First-principles data

crystal & space group & case & method & remark & result \\
\hline
Ca4Co4BC3 & I4mm & - & LDA & doubtful: it includes the strain energy of another functional's geometry & formation energy per atom -0.28 eV per atom \\
Mn2IrCo2PdGa2 & P-4m2 & - & r²SCAN & - & volume per atom 13.1 Å^3/atom \\
RuNiCu$_2$ & R3m & - & PBEsol & - & D(E) averaged from about 0.2 eV below to about 0.2 eV above E$_F$ 0.942 states/eV per atom; Fermi-surface average of v$_F$ 3.371 10⁵ m/s; shear modulus (VRH average) 88.77 GPa; VRH Young's modulus 234.2 GPa; c$_{11}$ 372.8 GPa; c$_{12}$ 166.0 GPa \\
CsAuTe$_2$Se & C2/c & neutral Te vacancy, 40-atom cell & HSE06 & - & calculated width of the largest electronic gap close to E$_F$ 1.399 eV; calculated energy separation between the highest filled and lowest empty states 1.399 eV \\
Ga2Al4AsSb5 & P3m1 & Mg substituting for Al (site 2 of 4), 1 in 16 & SevenNet-l3i5 (machine-learned potential) & - & substitutional energy -0.13 eV \\
CrAsTe & Pca21 & (100) surface, 12.6 Å film & SCAN+rVV10 & - & total magnetic moment per atom 1.00 Bohr magnetons per atom \\
MnCo$_2$CuN & P2/m & Zn at the Cu position, 1 in 6 & HSE06 & - & D(E) averaged from about 0.4 eV below to about 0.4 eV above E$_F$ 0.192 states/eV per atom; near-E$_F$ spin polarization -51.60 %; net magnetic moment of the simulation cell (spin only) 43.16 Bohr magnetons; maximum spin magnetic moment on a single atom 3.588 Bohr magnetons \\
MgCd$_2$Hg$_2$S$_5$ & I$\bar{4}$m2 & (1 0 0) surface, 6.2 Å film & LDA & - & electron affinity (EA) 4.17 eV \\
TiCrC$_2$ & P6$_3$/mmc & neutral Cr vacancy, 32-atom cell & LDA & - & D(E) averaged from about 0.4 eV below to about 0.4 eV above E$_F$ 0.452 states/eV per atom \\
Mg$_2$VNi$_9$ & P4/mmm & Ti at the vanadium position, 1 in 4 & r²SCAN & - & net magnetic moment of the simulation cell (spin only) 9.825 Bohr magnetons; maximum spin magnetic moment on a single atom 0.562 Bohr magnetons \\
ScRh$_2$Pt & P4/mmm & Ag at the Rh position, 25% Ag & PBEsol & - & D(E) averaged from about 0.4 eV below to about 0.4 eV above E$_F$ 0.799 states/eV per atom \\
CaIrGaAl & R3m & (11$\bar{2}$0) surface, 8.5 Å film & BEEF-vdW & - & vacuum work function 4.21 eV \\
BaPt$_4$Si$_4$ & I4/m & (0 0 1) surface, 9.2 Å film & HSE06 & - & calculated band-gap energy 0.00 eV \\
BaSrZr$_2$O$_6$ & I$\bar{4}$2m & - & MACE-MPA-0 (machine-learned potential) & - & frequency of the lowest Γ-point optical mode (negative values denote imaginary frequencies) -61.30 cm-1 \\
Ti$_2$Ir$_2$SiGe & Pmn2$_1$ & - & SevenNet-l3i5 (machine-learned potential) & - & mixing energy relative to TiIrSi and TiIrGe in the Pnma structure 2.151 meV per atom \\
Mg$_3$Y$_3$Pt$_2$Cu & P31m & neutral Y vacancy, 27-atom cell, from the pure elements & r²SCAN & - & E$_{form}$ 2.90 eV \\
BaSrAgSbO6 & I-4 & - & PBEsol+D3(BJ) & - & formation energy per atom -1.95 eV per atom \\
InGa3Se3S & - & Zn substituting for Ga (next to 1 In, 1 S and 2 Se) in a sheet, 1 in 12 & PBEsol & doubtful & valence band maximum below the vacuum level 5.60 eV \\
Cl1 Mo1 O5 P1 Rb1(100) & #129 & 12.9 Å thin film & SOGGA & - & total magnetic moment per atom 0.11 Bohr magnetons per atom \\
Au3AgSn3 & R-3 & (0001) surface, 11.5 Å film & HISS & doubtful & D(E) averaged from about 0.2 eV below to about 0.2 eV above E$_F$ 0.300 states/eV per atom \\
Mg2GaAl2 & P2/m & (001) surface, 20.7 Å film & PBEsol & - & vacuum work function 4.02 eV \\
Al3Ga3N5P & P1 & - & B1WC & doubtful: it includes the strain energy of another functional's geometry & mixing energy relative to Al$_6$N$_5$P and Ga$_6$N$_5$P in the R3 structure -5.807 meV per atom \\
Sr$_2$ZnPAs & Cmc2$_1$ & (1 1 0) surface, 4.1 Å film & HISS & - & electron affinity (EA) 1.85 eV \\
AuCoF$_6$ & P$\bar{1}$ & 2D form, 1 layer & PBEsol & - & total magnetic moment per atom 0.50 Bohr magnetons per atom \\